With DLPNO-CCSD(T)/CBS//B3LYP-D4 plus ωB97M-V/SMD solvation, we obtain for the aqueous oxidation of the Ge-Si bond of GeH2(SiH3)-SiH3 (a cluster model of SiGe) by H2O2 (2 further explicit waters, etchant at 1 mol/L, multistep oxidation) (remark: this method missed its lab check) a Gibbs free energy of the reactant complex relative to the separated reactants at 25 °C of 28.4 kJ mol⁻¹, a ΔG (separated reactants → intermediate, bond uncleaved, T = 25 °C) of 132.5 kJ mol⁻¹, a Gibbs energy of the second transition state relative to the separated reactants (Ge-O forms, Ge-Si breaks, O-O breaks and H transfer, 25 °C) of 142.0 kJ/mol and a ΔG of the product complex vs. separated reactants (25 °C) of -405.7 kJ mol⁻¹.

With LC-ωPBE-D3(BJ)/SMD//B3LYP-D4, we obtain for the aqueous-phase H2O2/HCl oxidation of the Si–Si bond in a Si(SiH3)3-SiH3 cluster representing silicon (3 further explicit waters, etchant at 1 mol/L, its parts already together, one-step oxidation) (remark: this method missed its lab check) a Gibbs free energy of the reactant complex relative to the separated reactants at 25 °C of 26.8 kJ mol⁻¹, a G_TS − G_reactants (separated reactants) for making 2 Si-O bonds, breaking Si-Si and O-O and transferring 2 H, at 25 °C of 144.7 kJ mol⁻¹ and a ΔG of the product complex vs. separated reactants (25 °C) of -439.3 kJ mol⁻¹.

Calculations on the aqueous cleavage of the Si-N bond of Si(NH2)(OH)2-N(SiH3)2 (a cluster model of silicon nitride) by OH⁻ with N(CH3)4⁺ (3 further explicit waters, etchant at 1 mol/L, its parts already together, associative path) with ωB97M-V/SMD//B3LYP-D4 (remark: this method missed its lab check) yield a Gibbs free energy of the reactant complex relative to the separated reactants at 25 °C of -15.5 kJ mol⁻¹, a Gibbs energy of activation Δ‡G for TS1 measured from the isolated reactants (formation of the Si-O bond, 25 °C) of 41.6 kJ mol⁻¹, a Gibbs energy change from the separated reactants to the first intermediate (adduct) at 25 °C of 12.7 kJ mol⁻¹, a ΔG(separated reactants → TS2) at 25 °C (H transfer) of 36.8 kJ mol⁻¹, a ΔG of the second intermediate vs. separated reactants (adduct, 25 °C) of 2.8 kJ mol⁻¹ and a relative free energy ΔG of the adduct INT3 at 25 °C with the separated reactants as reference of -7.0 kJ mol⁻¹.

Calculations on the aqueous cleavage of the Ge-O bond of Ge(GeH3)(OH)2-OGeH3 (a cluster model of germanium's native oxide) by H2O2 (keeping its O-O bond) (3 further explicit waters, etchant at 1 mol/L, associative path) with ωB97M-V/C-PCM//B3LYP-D4 (remark: this method missed its lab check) yield a Gibbs free energy of the reactant complex relative to the separated reactants at 25 °C of 19.1 kJ mol⁻¹, a Gibbs energy change from the separated reactants to the first intermediate (adduct) at 25 °C of 76.3 kJ mol⁻¹, a ΔG of the second intermediate vs. separated reactants (adduct, 25 °C) of 37.0 kJ mol⁻¹ and a ΔG of the product complex vs. separated reactants (25 °C) of 29.4 kJ mol⁻¹.

Calculations on the aqueous oxidation of the Ge-Ge bond of Ge(OH)2-Ge on an edge of a ten-atom cage cut from germanium and capped with H, as on a (100) face (a cluster model of germanium) by peracetic acid (3 further explicit waters, etchant at 1 mol/L, multistep oxidation) with LC-ωPBE-D3(BJ)/SMD//B3LYP-D4 (remark: this method missed its lab check) yield a Gibbs free energy of the reactant complex relative to the separated reactants at 25 °C of 13.1 kJ mol⁻¹, a free energy of TS1 with respect to the isolated reactants at 25 °C (Ge–O formation with 2 H transfers) of 73.0 kJ mol⁻¹, a Gibbs energy change from the separated reactants to the first intermediate (adduct) at 25 °C of 71.1 kJ mol⁻¹, a ΔG(separated reactants → TS2) at 25 °C (H transfer) of 70.9 kJ mol⁻¹, a ΔG of the second intermediate vs. separated reactants (adduct, 25 °C) of 35.5 kJ mol⁻¹ and a Gibbs energy of the third transition state relative to the separated reactants (2 Ge-O bonds form, Ge-Ge breaks and O-O breaks, 25 °C) of 125.1 kJ/mol.

Calculations on the cleavage by aqueous HCl of the Hf–N bond in a HfF3-NH2 cluster modeling the oxidized surface of hafnium nitride (3 further explicit waters, etchant at 1 mol/L, its parts already together, a path on which the metal first binds the new group) with PBE0-D3(BJ)/SMD//B3LYP-D4 (remark: this method missed its lab check; includes the metal's uptake of water; the metal may hold too few waters) yield a Gibbs free energy of the reactant complex relative to the separated reactants at 25 °C of -163.2 kJ mol⁻¹, a Gibbs energy of activation Δ‡G for TS1 measured from the isolated reactants (formation of the Hf-Cl bond, 25 °C) of -118.4 kJ mol⁻¹, a ΔG of the intermediate vs. separated reactants (bond intact, new ligand other than H2O on the metal, 25 °C) of -162.5 kJ mol⁻¹, a free-energy change from the separated reactants to the second transition state (Hf–N bond scission accompanied by hydrogen transfer) at 25 °C of -112.9 kJ mol⁻¹ and a ΔG of the product complex vs. separated reactants (25 °C) of -173.3 kJ mol⁻¹.

With LC-ωPBE-D3(BJ)/SMD//B3LYP-D4, we obtain for H3O⁺-mediated Ga–N bond hydrolysis in GaCl2(H2O)–NHGa(OH)2(H2O) (GaN cluster model) in aqueous solution (3 further explicit waters, etchant at 1 mol/L, hydrolysis) (remark: this method missed its lab check; includes the metal's uptake of water; the metal may hold too few waters; forms with a further bridge, which can be much lower, were left out) a Gibbs free energy of the reactant complex relative to the separated reactants at 25 °C of -5.2 kJ mol⁻¹, a relative Gibbs free energy of the Ga–N cleavage TS at 25 °C (separated reactants = 0) of 72.3 kJ mol⁻¹ and a ΔG of the product complex vs. separated reactants (25 °C) of -28.3 kJ mol⁻¹.

Calculations on Ti-O bond breaking by H3PO4(aq) in TiO2 modeled as a Ti(OH)3-OTi(OH)3 cluster (2 further explicit waters, etchant at 1 mol/L, a path on which the metal first binds the new group) with ωB97M-V/SMD//B3LYP-D4 (remark: this method missed its lab check; includes the metal's uptake of water; the metal may hold too few waters; forms with a further bridge, which can be much lower, were left out) yield a Gibbs free energy of the reactant complex relative to the separated reactants at 25 °C of -22.4 kJ mol⁻¹, a Gibbs energy of activation Δ‡G for TS1 measured from the isolated reactants (formation of the Ti-O bond, 25 °C) of -20.9 kJ mol⁻¹, a ΔG of the intermediate vs. separated reactants (bond intact, new ligand other than H2O on the metal, 25 °C) of -43.1 kJ mol⁻¹, a G(TS2) − G(separated reactants) for the Ti–O bond-breaking step at 25 °C of 9.2 kJ mol⁻¹ and a ΔG of the product complex vs. separated reactants (25 °C) of -15.1 kJ mol⁻¹.

With ωB97M-V/C-PCM//B3LYP-D4, we obtain for acid hydrolysis of the Ge-Ge bond of GeH(OH)2-GeH3 with H3O⁺ in aqueous solution (germanium cluster model) (3 further explicit waters, etchant at 1 mol/L, direct path with no adduct) (remark: this method missed its lab check; probably too high, as the hydronium must stay beside the bond) a Gibbs free energy of the reactant complex relative to the separated reactants at 25 °C of 33.6 kJ mol⁻¹, a Gibbs energy of activation Δ‡G at 25 °C for step 1 (germanium–oxygen bond formation, germanium–germanium bond cleavage and hydrogen transfer) referenced to the separated reactants of 214.3 kJ mol⁻¹, a G_rel of the intermediate after bond scission and attachment of a new group to the center (25 °C, reference: separated reactants) of 193.5 kJ mol⁻¹ and a ΔG of the product complex vs. separated reactants (25 °C) of 38.9 kJ mol⁻¹.

With r2SCAN-D4/SMD//B3LYP-D4, we obtain for the aqueous cleavage of the Si-P bond of SiH2(OH)-PH2 (a cluster model of phosphorus-doped silicon) by HF2⁻ with NH4⁺ (3 further explicit waters, etchant at 1 mol/L, its parts already together, associative path) (remark: this method missed its lab check) a Gibbs free energy of the reactant complex relative to the separated reactants at 25 °C of 19.3 kJ mol⁻¹, a free energy of TS1 with respect to the isolated reactants at 25 °C (Si–F formation with 2 H transfers) of 52.7 kJ mol⁻¹, a ΔG_IM relative to the sum of the isolated reactants (adduct intermediate, T = 25 °C) of 37.1 kJ mol⁻¹, a Gibbs energy change from the separated reactants to transition state 2 (Si–P bond scission accompanied by 2 hydrogen transfers) at 25 °C of 40.3 kJ mol⁻¹ and a ΔG of the product complex vs. separated reactants (25 °C) of -70.2 kJ mol⁻¹.

With r2SCAN-D4/SMD//B3LYP-D4, we obtain for Si-C bond breaking by HF in the water-solvated Si(CH3)(OH)2-CH3 cluster model of a low-permittivity organosilicate (3 further explicit waters, etchant at 1 mol/L, dissociative path) (remark: this method missed its lab check) a Gibbs free energy of the reactant complex relative to the separated reactants at 25 °C of 13.7 kJ mol⁻¹, a Gibbs energy of the first transition state relative to the separated reactants (Si-C breaks and 3 H transfers, 25 °C) of 145.9 kJ/mol, a Gibbs free energy of the intermediate (bond cleaved, nothing in its place) relative to the separated reactants at 25 °C of 103.6 kJ mol⁻¹ and a ΔG of the product complex vs. separated reactants (25 °C) of -102.3 kJ mol⁻¹.

Calculations on the cluster-model (Si10, H-capped, (111)-like) corner SiF-Si bond under oxidation by H2O2 with HCl in aqueous solution (3 further explicit waters, etchant at 1 mol/L, its parts already together, multistep oxidation) with LC-ωPBE-D3(BJ)/SMD//B3LYP-D4 (remark: this method missed its lab check) yield a Gibbs free energy of the reactant complex relative to the separated reactants at 25 °C of 27.0 kJ mol⁻¹, a ΔG_IM relative to the sum of the isolated reactants (adduct intermediate, T = 25 °C) of 100.5 kJ mol⁻¹, a Gibbs free energy change from the separate reactants to transition state 2 (Si–O bond formation, Si–Si and O–O bond rupture, H transfer) at 25 °C of 117.5 kJ mol⁻¹ and a ΔG of the product complex vs. separated reactants (25 °C) of -472.5 kJ mol⁻¹.

With ωB97M-V/SMD//B3LYP-D4, we obtain for the aqueous oxidation of the Si-Si bond of Si(OH)3-SiH(SiH3)2 (a cluster model of silicon) by H2O2 (3 further explicit waters, etchant at 1 mol/L, multistep oxidation) (remark: this method missed its lab check) a Gibbs free energy of the reactant complex relative to the separated reactants at 25 °C of 17.8 kJ mol⁻¹, a Gibbs energy change from the separated reactants to the first intermediate (adduct) at 25 °C of 75.4 kJ mol⁻¹, a ΔG(separated reactants → TS2) at 25 °C (H transfer) of 77.5 kJ mol⁻¹, a ΔG of the second intermediate vs. separated reactants (adduct, 25 °C) of 53.3 kJ mol⁻¹, a Gibbs energy of the third transition state relative to the separated reactants (Si-O forms, Si-Si breaks, O-O breaks and 2 H transfers, 25 °C) of 103.0 kJ/mol and a ΔG of the product complex vs. separated reactants (25 °C) of -514.2 kJ mol⁻¹.

Calculations on the cleavage by aqueous HCl of the Ti–N bond in a TiF3-NH2 cluster modeling the oxidized surface of titanium nitride (3 further explicit waters, etchant at 1 mol/L, its parts already together, a path on which the metal first binds the new group) with DLPNO-CCSD(T)/CBS//B3LYP-D4 plus ωB97M-V/SMD solvation (remark: this method missed its lab check; includes the metal's uptake of water; the metal may hold too few waters) yield a Gibbs free energy of the reactant complex relative to the separated reactants at 25 °C of -114.2 kJ mol⁻¹, a Gibbs free energy of the first transition state (Ti-Cl bond formation and H transfer) relative to the separated reactants at 25 °C of -61.1 kJ mol⁻¹, a ΔG of the intermediate vs. separated reactants (bond intact, new ligand other than H2O on the metal, 25 °C) of -123.0 kJ mol⁻¹, a G(TS2) − G(separated reactants) for the Ti–N bond-breaking step at 25 °C of -56.6 kJ mol⁻¹ and a ΔG of the product complex vs. separated reactants (25 °C) of -141.4 kJ mol⁻¹.

Calculations on the aqueous cleavage of the Si-O bond of Si(OH)3-OSiH3 (a cluster model of SiO2) by H3PO4 (no further explicit waters, etchant at 1 mol/L, associative path) with ωB97M-V/C-PCM//B3LYP-D4 (remark: this method missed its lab check) yield a Gibbs free energy of the reactant complex relative to the separated reactants at 25 °C of 14.0 kJ mol⁻¹, a Gibbs free energy of the first transition state (Si-O bond formation and H transfer) relative to the separated reactants at 25 °C of 76.1 kJ mol⁻¹, a ΔG_IM relative to the sum of the isolated reactants (adduct intermediate, T = 25 °C) of 57.0 kJ mol⁻¹ and a ΔG of the product complex vs. separated reactants (25 °C) of 28.6 kJ mol⁻¹.

Calculations on H3O⁺-assisted cleavage of the Al–N bond by HF in water for the AlCl2(H2O)-NHAl(OH)2(H2O) cluster model of AlN (3 further explicit waters, etchant at 1 mol/L, its parts already together, a path on which the metal first binds the new group) with ωB97M-V/C-PCM//B3LYP-D4 (remark: this method missed its lab check; includes the metal's uptake of water; the metal may hold too few waters; forms with a further bridge, which can be much lower, were left out) yield a Gibbs free energy of the reactant complex relative to the separated reactants at 25 °C of -62.0 kJ mol⁻¹, a Gibbs energy of activation Δ‡G for TS1 measured from the isolated reactants (formation of the Al-F bond, 25 °C) of -57.0 kJ mol⁻¹, a ΔG of the intermediate vs. separated reactants (bond intact, new ligand other than H2O on the metal, 25 °C) of -107.5 kJ mol⁻¹, a G(TS2) − G(separated reactants) for the Al–N bond-breaking step at 25 °C of -50.4 kJ mol⁻¹ and a ΔG of the product complex vs. separated reactants (25 °C) of -153.0 kJ mol⁻¹.

With r2SCAN-D4/SMD//B3LYP-D4, we obtain for neutral Y–O bond hydrolysis in Y(OH)2(H2O)–OY(OH)2(H2O) (Y2O3 cluster model) in water (3 further explicit waters, in pure water, hydrolysis) (remark: this method missed its lab check; includes the metal's uptake of water; the metal may hold too few waters; forms with a further bridge, which can be much lower, were left out) a Gibbs free energy of the reactant complex relative to the separated reactants at 25 °C of -74.6 kJ mol⁻¹, a relative Gibbs free energy of the Y–O cleavage TS at 25 °C (separated reactants = 0) of -44.4 kJ mol⁻¹ and a ΔG of the product complex vs. separated reactants (25 °C) of -49.2 kJ mol⁻¹.

With ωB97M-V/C-PCM//B3LYP-D4, we obtain for the aqueous cleavage of the Sn-O bond of Sn(OH)3-OZn(OH)(H2O)2 (a cluster model of an oxide of In, Ga, Zn or Sn, such as IGZO or ITO) by H3PO4 (3 further explicit waters, etchant at 1 mol/L, a path on which the metal first binds the new group) (remark: this method missed its lab check; includes the metal's uptake of water; the metal may hold too few waters; forms with a further bridge, which can be much lower, were left out) a Gibbs free energy of the reactant complex relative to the separated reactants at 25 °C of -131.9 kJ mol⁻¹, a Gibbs energy of activation Δ‡G for TS1 measured from the isolated reactants (formation of the Sn-O bond, 25 °C) of -125.3 kJ mol⁻¹, a free energy of intermediate 1 (bond not yet cleaved, new ligand other than water bound to the metal) at 25 °C with respect to the separated reactants of -175.0 kJ mol⁻¹, a second-intermediate free energy referenced to the free reactants (bond not yet broken, entering group other than water bonded to the metal, 25 °C) of -131.9 kJ mol⁻¹, a Gibbs free energy change from the isolated reactants to transition state 3 (tin–oxygen bond scission) at 25 °C of -131.9 kJ mol⁻¹ and a ΔG of the product complex vs. separated reactants (25 °C) of -152.5 kJ mol⁻¹.

Calculations on the aqueous cleavage of the Si-O bond of Si(OH)2F-OSi(OH)3 (a cluster model of SiO2) by water (1 further explicit water, in pure water, associative path) with DLPNO-CCSD(T)/CBS//B3LYP-D4 plus ωB97M-V/SMD solvation (remark: this method missed its lab check) yield a Gibbs free energy of the reactant complex relative to the separated reactants at 25 °C of 6.1 kJ mol⁻¹, a Gibbs energy of activation Δ‡G for TS1 measured from the isolated reactants (formation of the Si-O bond, 25 °C) of 46.6 kJ mol⁻¹, a Gibbs energy change from the separated reactants to the first intermediate (adduct) at 25 °C of 41.6 kJ mol⁻¹, a Gibbs free energy of TS2 (2 H transfers) relative to the separated reactants at 25 °C of 87.7 kJ mol⁻¹, a ΔG of the second intermediate vs. separated reactants (adduct, 25 °C) of 62.4 kJ mol⁻¹ and a ΔG of the product complex vs. separated reactants (25 °C) of 31.2 kJ mol⁻¹.

With PBE0-D3(BJ)/SMD//B3LYP-D4, we obtain for the aqueous cleavage of the Si-N bond of Si(SiH3)3-NHSiH3 (a cluster model of silicon-rich nitride) by F⁻ (3 further explicit waters, etchant at 1 mol/L, associative path) (remark: this method missed its lab check) a Gibbs free energy of the reactant complex relative to the separated reactants at 25 °C of 31.0 kJ mol⁻¹, a Gibbs energy of activation Δ‡G for TS1 measured from the isolated reactants (formation of the Si-F bond, 25 °C) of 61.1 kJ mol⁻¹, a Gibbs energy change from the separated reactants to the first intermediate (adduct) at 25 °C of 46.5 kJ mol⁻¹, a ΔG(separated reactants → TS2) at 25 °C (H transfer) of 74.2 kJ mol⁻¹ and a ΔG of the second intermediate vs. separated reactants (adduct, 25 °C) of 74.3 kJ mol⁻¹.

With PBE0-D3(BJ)/SMD//B3LYP-D4, we obtain for the rupture of the Si–N linkage upon H2F3⁻ attack on Si(NH2)2(OH)–N(SiH3)2 (a molecular model of silicon nitride) in aqueous media (3 further explicit waters, etchant at 1 mol/L, associative path) (remark: this method missed its lab check) a Gibbs free energy of the reactant complex relative to the separated reactants at 25 °C of -4.6 kJ mol⁻¹, a Gibbs free energy of the first transition state (Si-F bond formation and H transfer) relative to the separated reactants at 25 °C of 35.0 kJ mol⁻¹, a Gibbs energy change from the separated reactants to the first intermediate (adduct) at 25 °C of -24.9 kJ mol⁻¹, a Gibbs free energy of TS2 (2 H transfers) relative to the separated reactants at 25 °C of -6.3 kJ mol⁻¹, a ΔG of the second intermediate vs. separated reactants (adduct, 25 °C) of -32.9 kJ mol⁻¹ and a relative free energy ΔG of the adduct INT3 at 25 °C with the separated reactants as reference of -73.9 kJ mol⁻¹.

Calculations on the aqueous cleavage of the Si-O bond of Si(CH3)(OH)2-OSiH3 (a cluster model of a low-k organosilicate) by water (no further explicit waters, etchant at 1 mol/L, associative path) with ωB97M-V/C-PCM//B3LYP-D4 (remark: this method missed its lab check) yield a Gibbs free energy of the reactant complex relative to the separated reactants at 25 °C of 8.8 kJ mol⁻¹, a Gibbs energy of activation Δ‡G for TS1 measured from the isolated reactants (formation of the Si-O bond, 25 °C) of 124.2 kJ mol⁻¹, a ΔG_IM relative to the sum of the isolated reactants (adduct intermediate, T = 25 °C) of 120.1 kJ mol⁻¹, a free-energy change from the separated reactants to the second transition state (Si–O bond scission accompanied by hydrogen transfer) at 25 °C of 152.3 kJ mol⁻¹ and a ΔG of the product complex vs. separated reactants (25 °C) of 29.0 kJ mol⁻¹.

Calculations on neutral Ti–O bond hydrolysis in Ti(OH)2F–OTi(OH)3 (TiO2 cluster model) in water (3 further explicit waters, in pure water, hydrolysis) with LC-ωPBE-D3(BJ)/SMD//B3LYP-D4 (remark: this method missed its lab check; includes the metal's uptake of water; the metal may hold too few waters; forms with a further bridge, which can be much lower, were left out) yield a Gibbs free energy of the reactant complex relative to the separated reactants at 25 °C of -8.3 kJ mol⁻¹, a relative Gibbs free energy of the Ti–O cleavage TS at 25 °C (separated reactants = 0) of 26.1 kJ mol⁻¹ and a ΔG of the product complex vs. separated reactants (25 °C) of 22.1 kJ mol⁻¹.

Calculations on the aqueous cleavage of the Si-N bond of Si(OSiH3)2(NH2)-NHSiH3 (a cluster model of silicon oxynitride) by HF2⁻ with NH4⁺ (3 further explicit waters, etchant at 1 mol/L, its parts already together, associative path) with ωB97M-V/C-PCM//B3LYP-D4 (remark: this method missed its lab check) yield a Gibbs free energy of the reactant complex relative to the separated reactants at 25 °C of 41.3 kJ mol⁻¹, a Gibbs energy of activation Δ‡G for TS1 measured from the isolated reactants (formation of the Si-F bond, 25 °C) of 48.2 kJ mol⁻¹, a Gibbs energy change from the separated reactants to the first intermediate (adduct) at 25 °C of -15.6 kJ mol⁻¹, a relative free energy of TS2 at 25 °C (Si-F bond formation, separated reactants taken as zero) of 20.8 kJ mol⁻¹, a ΔG of the second intermediate vs. separated reactants (adduct, 25 °C) of -17.8 kJ mol⁻¹ and a free energy of the H-transfer transition state TS3 relative to the isolated reactants at 25 °C of -4.1 kJ mol⁻¹.